r2SCAN on HSE06 geometries predicts that a N_O-N_O pair in hafnium orthosilicate (#141) (charge +1, spin 1/2, about C1 symmetry, nucleus: Si with 3 O at 1.62 Å and 1 N at 1.76 Å, 2.56 Å from the atom with the most spin) (remark: a lower, rearranged state exists; the isotropic part lacks core polarization) has a ²⁹Si Fermi contact term of -65.0 MHz and a ²⁹Si anisotropic hyperfine parameter b (with A∥ = a + 2b) of -6.58 MHz.
binary-encounter-Bethe (BEB) theory on Hartree-Fock orbitals with an ωB97M-V threshold predicts that gaseous SbMe2(NEt2) (name: (diethylamido)dimethylantimony) (remark: not checked against measurements) has a 8 eV total electron ionisation (EI) cross-section of 0.0810 Å², a 10 eV total electron ionisation (EI) cross-section of 0.810 Å², a 12 eV total electron ionisation (EI) cross-section of 1.78 Å², a 15 eV total electron ionisation (EI) cross-section of 3.84 Å², a 20 eV total electron ionisation (EI) cross-section of 9.08 Å² and a 30 eV total electron ionisation (EI) cross-section of 16.6 Å².
DD-PBE0 on HSE06 geometries gives Ge on Ga's site next to Mg on Ga's site in beta-Ga2O3 (C2/m) (charge +1, spin 1/2, on the Ga site with 4 O at a mean 1.84 Å and the Ga site with 6 O at a mean 2.00 Å, about C1 symmetry, nucleus: O with 3 Ga at 1.91 to 2.04 Å, 2.34 Å from the atom with the most spin) a ¹⁷O hyperfine coupling (Axx + Ayy + Azz)/3 of -72.4 MHz, an anisotropic ¹⁷O hyperfine coupling constant b (A∥ = a + 2b) of -62.1 MHz, a nuclear quadrupole coupling constant of ¹⁷O of -2.30 MHz and a Voronoi atomic spin population ρ of 0.377 electrons.
r2SCAN ΔSCF on HSE06 geometries gives a Si atom (bonded to 1 F at 1.61 Å and 3 Si at 2.36 to 2.44 Å; bonded to the added F; 1.1 Å into the Si from the interface) at a Si dangling bond (backed by three Si) with added F (charge 0; 0.3 Å into the Si from the interface) in a stack of Si2N2O-on-silicon system with (001) substrate orientation (remark: atoms' shifts narrowly missed their lab check; one small model of the interface; the frozen core made Si's shifts 12% too large in test molecules) a BE(Si 2p) − mean BE(Si 2p inside defect-free Si) of 1.24 eV.
HSE06 predicts that Ir on Ti's site in rutile TiO2 (P42/mnm) (net spin 0 μB at charge -1 and 1 μB at charge -2) (remark: depends on the cell's size; such values missed their lab check) has a reorganization energy in charge state -1, from the optimized geometry of charge state -2 of 0.87 eV, a Huang–Rhys factor in charge state -1, starting from the geometry of charge state -2 of 27, an effective phonon energy ħΩ in charge state -1, along the -1/-2 configuration coordinate of 26 meV and an effective phonon energy ħΩ in charge state -2, along the -1/-2 configuration coordinate of 23 meV.
TASK predicts that an As vacancy near the interface of pseudomorphic In0.5Ga0.5P on GaAs(001) (2.1 Å into the GaAs from interface 1, at a site bonded to 4 Ga) (remark: one site in one model; one charge is only metastable; the same calculation in HSE06 missed its lab check) has a Fermi level position above the GaAs VBM where the stable charge state changes between +3 and +2 of -0.08 eV, a Fermi level position above the GaAs VBM where the stable charge state changes between +3 and +1 of -0.26 eV and a Fermi level position above the GaAs VBM where the stable charge state changes between +2 and +1 of -0.44 eV.
LAK on r2SCAN geometries predicts that an In atom (bonded to 4 O at 2.02 to 2.08 Å) in amorphous In-Ga-Zn-O (In:Ga:Zn = 2:3:1) (pristine, quenched model 7) (remark: such values missed their lab check, which had only other elements; a learned potential made the glass; the sign means little, as η is near 1) has a QCC C_Q for In-115 of -113 MHz.
harmonic transition-state theory on RPBE//rev-vdW-DF2 predicts that the dissociation of NbCl5* into NbCl4* and Cl* on the Si-terminated NbSi2(10-12) surface precovered with 13.7 Si atoms/nm² (A = 1.53 nm²) (remark: the layer has a lower arrangement that the search missed; the surface itself rearranges; may be too fast, as any rise to the separated fragments isn't counted) has a log10 of the reaction probability per gas-surface collision at 300 °C of -2.2.
r2SCAN+rVV10 predicts that the reaction Pb (adatom) + Si (top layer) → Pb (top layer) + Si (adatom) (an adatom's exchange into the top layer) on adsorbate-free Si(001)-(2×1) strained biaxially by +1.5% in the surface plane (surface supercell of 2.44 nm²) (remark: a bare dimer is flat rather than buckled in some state; a structure isn't fully relaxed; its electronic state is in doubt; on this stretched face a flat dimer may be lower) has a ΔZPE‡ of -0.04 eV.
r2SCAN ΔSCF on r2SCAN+rVV10 geometries predicts that an Al atom (bonded to 3 H and N, and to 3 Mo of the surface) of intact adsorbed AlH3(NMe3) on adsorbate-free Mo (110) facet (θ = 0.89 nm⁻²) (remark: its lab check passed, but had no case like this; its calibration, in a metal, may not carry over; at best metastable, as a reacted form is lower) has an Al 2p3/2 core-level binding energy (CLBE, Fermi-level reference, aligned to one measured peak) of 73.21 eV.
PBEsol gives 6-atom copper cluster on the (111) surface of silicon, each top Si atom capped by one H (minimum-energy configuration found, non-reacted with the surface) (remark: the same calculation in r2SCAN+rVV10 missed its lab check; an atom lies within the surface; includes the cost of raising sunken adatoms to the surface; includes a change of depth between the clusters; a larger cell may hold a lower, longer shape; rests on an intact structure that is metastable against reacting with the surface) an energy to remove one atom from the cluster as an isolated adatom of 1.01 eV.
PBEsol gives ZrO2 (Pca2₁) ((011) film at -1% in-plane biaxial strain, single-domain switching, cross-plane oxygen motion through Pbcm) (remark: not checked against measurements) a polarization switching barrier of 135.4 meV per formula unit and a half of the polarisation reversal 2P_s along the c-axis of 65.3 μC/cm2.
r2SCAN predicts that a Zn atom (bonded to 4 O; 2.53 Å from the defect) at an O vacancy (charge +2; the missing O was bonded to 4 Zn; nearest metals Zn at 1.6 Å, Zn at 1.9 Å, Zn at 2.2 Å, Zn at 2.5 Å and Zn at 3.1 Å) in amorphous GaZnO_x (Ga/Zn = 1/5) (remark: such values missed their lab check; a learned potential made the glass; includes a lasting rearrangement of the glass) has a ⁶⁷Zn NQCC (C_Q) of 21.8 MHz and an EFG tensor asymmetry of 0.35.
LAK on r2SCAN geometries predicts that ZnTe (F-43m) with Al on 3.12% of the Zn sites (5.6×10²⁰ cm⁻³) (periodic array of neutral dopants, at the undoped r2SCAN+rVV10 lattice, no spin-orbit coupling) (remark: the same calculation in HSE06 missed its lab check) has a theoretical doping-induced change in the separation of the host-like conduction and valence band edges of -0.034 eV.
HSE06 on r2SCAN geometries gives an O atom (bonded to 1 Ga and 2 Zn; to 2 Ga and 2 Zn without the defect; 3.07 Å from the defect) at interstitial H (charge +1; as a hydroxyl; nearest metals Zn at 2.4 Å, Zn at 2.5 Å, Ga at 2.6 Å, Zn at 2.7 Å and Ga at 3.0 Å) in amorphous GaZnO_x (Ga/Zn = 2/1) (remark: such values missed their lab check; a learned potential made the glass; includes a lasting rearrangement of the glass) a nuclear quadrupole coupling constant C_Q of ¹⁷O of -3.70 MHz.
HSE06 ΔSCF on r2SCAN+rVV10 geometries predicts that a C atom (bonded to 2 F and C, and to Ge of the surface; C-F 1.37 Å, C-C 1.50 Å, C-surface Ge 2.05 Å) of intact adsorbed hexafluorobutadiene on bare Ge(100) in the p(2×2) buckled-dimer reconstruction (θ = 0.78 nm⁻²) (remark: its lab check passed, but had no case like this) has a binding energy Eb of the carbon 1s level with respect to the vacuum level of the surface without adsorbates (calibrated to one measured line) of 293.19 eV.
HISS gives H_i near the a-Al2O3/a-SiO2 interface (d = 1.5 Å from interface 1 into a-Al2O3, bonding: 1 O (q = +1), 2 Al (q = -1), EF = VBM of a-Al2O3, reference: molecular H2) (remark: one site in one model; the H stays a proton, with its electrons on the stack's own atoms; not checked against measurements) a defect formation energy in charge state 0 of 2.39 eV.
r2SCAN predicts that an O atom (bonded to 2 In and 2 Zn; 3.91 Å from the defect) at interstitial H (charge +1; as a hydroxyl; nearest metals Ga at 2.5 Å, In at 2.5 Å, Ga at 2.8 Å, Zn at 2.9 Å and In at 2.9 Å) in amorphous In-Ga-Zn oxide (In:Ga:Zn = 2:1:3) (remark: not checked against measurements; a learned potential made the glass; without the cell's charged background, about 0.2 eV higher per unit of positive charge; with the core hole its sign may differ) has an O 1s binding energy shift without final-state effects, relative to the O average in the defect-free film of -0.42 eV and a change in the atom's initial-state O 1s binding energy on introducing the defect of 0.23 eV.
optB88-vdW//rev-vdW-DF2 gives CO2 adsorbed on O-precovered Ir(211) with 9.1 O atoms per nm² (A = 1.09 nm²) (remark: the same calculation in rev-vdW-DF2 missed its lab check on clean surfaces; the layer has a lower arrangement that the search missed; the search may have missed a lower arrangement of the layer) an adsorption energy, with more negative values meaning stronger binding of -0.30 eV.
HSE06 predicts that a Si_P center in 3C-gallium(III) phosphide (q = 0, S = 1/2, approximate Cs symmetry) (remark: probably depends on the cell's size; sensitive to the k-mesh) has a net spin magnetization summed over all Ga sites of 0.21 electrons, a net spin magnetization summed over all P sites of 0.57 electrons and a net spin magnetization summed over all Si sites of 0.22 electrons.
r2SCAN+rVV10 predicts that a single Al atom adsorbed on the Cu(110) surface at a biaxial tensile strain of 1.5% has a shortest interatomic distance to Cu at the top of the lowest hopping barrier of 2.31 Å, a zTS − z_top(clean) for the lowest-barrier hop of 1.10 Å, a Bader charge at the saddle point for the most favorable hop of 1.11 e and an absolute value of the Hirshfeld-projected spin moment on the adatom, easiest-hop TS of 0.00 μB.
LAK ΔSCF on r2SCAN geometries predicts that an O atom (neighbours Ga at 1.86 Å (which has 4 O), In at 2.13 Å (4 O), In at 2.19 Å (5 O); 1.49 Å from the defect) at an O vacancy (charge +2; the missing O was bonded to 2 In and 1 Ga; nearest metals Ga at 1.8 Å, In at 2.4 Å, In at 2.6 Å, Zn at 3.2 Å and In at 3.5 Å) in amorphous In-Ga-Zn-O (In:Ga:Zn = 5:1:6) (remark: not checked against measurements; a learned potential made the glass; without the cell's charged background, about 0.2 eV higher per unit of positive charge) has a core-electron binding energy shift ΔCEBE of O 1s from the O mean in the defect-free film of 0.64 eV.
HISS gives Si on C's site near the interface of SiO2 on 4H-SiC(1-100) (2.1 Å into the 4H-SiC from interface 2, at a site bonded to 4 Si) (remark: one site in one model; shallow levels aren't counted; includes a wider rearrangement of the stack; its rebonding leaves an atom further out short of a bond; its depth differs with its charge) a stable charge state q at EF = EV (4H-SiC) of 4 e and a defect charge state with the Fermi level at the conduction band edge of 4H-SiC of 0.00 e.
harmonic transition-state theory on RPBE//rev-vdW-DF2 predicts that the reaction of adsorbed (CH3)2NNH2 with adsorbed O to give adsorbed CH3N(CH2)NH2 and adsorbed OH on Ru(0001) pre-covered with 9.8 O atoms per nm² (A = 1.02 nm²) (remark: may be too fast, as any rise to the separated fragments isn't counted) has a log10 of the forward reaction rate per site in s⁻¹ at unit coverages and 200 °C of 3.6, a log10 of the forward reaction rate per site in s⁻¹ at unit coverages and 300 °C of 5.4 and a log10 of the forward reaction rate per site in s⁻¹ at unit coverages and 400 °C of 6.7.